At the DFT-HSE06 level, orthorhombic Al2MnBeO6 (Pnma, #62) shows a modulus of elasticity (HSE06) of 393 GPa, an elastic shear modulus μ at the HSE06 level of 160 GPa, a HSE06 bulk modulus of 240 GPa and a specific Young's modulus of 93.0 GPa cm³/g.
At the r2SCAN+rVV10 level, orthorhombic Pd2NbYSe5 (Amm2, #38) shows a volumetric mass density of 6.53 g/cm3, a decomposition energy ΔEd (compound minus competing phases) of 87 meV/atom, a cohesion energy of 4.73 eV/atom and an electronic DOS g(EF) of 0.26 per eV per atom.
At the DFT-r2SCAN level, cubic MnMgSc4 (F-43m, #216) shows an atomic volume of 23 Å³/atom.
At the DFT-r2SCAN level, monoclinic V3NaO6 (P2_1/c, #14) shows a compression modulus of 159 GPa.
At the DFT-r2SCAN level, monoclinic TcMo3C2 (Pc, #7) shows a G-modulus of 141.8 GPa and a Young's modulus of 369 GPa.
According to DFT-r2SCAN, orthorhombic AlCdSrF7 (Pnma, #62) has a theoretical minimum vertical gap between the valence and conduction bands of 5.73 eV.
According to r2SCAN+rVV10, Er6CoBr10 (P-1) (remark: 4f moments left out; the magnetic order is undecided) has a site magnetic moment (max.) of 0.30 μB, a spontaneous magnetization of 0.02 T and a FM stabilisation energy against the most favourable competing order of -1 meV per magnetic atom.
At the r2SCAN+rVV10 level, monoclinic RuFeCo2S5 (C2/m, #12) shows an atomic volume of 15 Å³/atom.
At the DFT-r2SCAN level, NiGe4 (Cmmm) (no spin) shows an atomic volume of 17 Å³/atom.
According to r2SCAN+rVV10, orthorhombic Bi3W (Pmma, #51) has a net magnetic moment μ of 0.0 μ_B/atom.
According to DFT-r2SCAN, the (301) face of orthorhombic AlOsY (Imma, #74) has a vacuum work function of 3.4 eV.
According to DFT-r2SCAN, orthorhombic CrGe2 (Pnma, #62) has an atomic volume of 16 Å³/atom.
According to r2SCAN+rVV10, rhombohedral CrBiBPTe6 (R3, #146) has a volumetric mass density of 6.09 g/cm3, a decomposition energy ΔEd (compound minus competing phases) of 97 meV/atom and a cohesion energy of 3.30 eV/atom.
According to DFT-r2SCAN, monoclinic RuBiO3 (Cc, #9) has a G-modulus of 51 GPa and a Young's modulus of 136 GPa.
At the r2SCAN+U level, NaAgNi3O8 (R-3m) shows a compression modulus of 64 GPa.
According to DFT-r2SCAN, HfZr3Os3Si2 (P-62m) has a net magnetic moment μ of 0.0 μ_B/atom.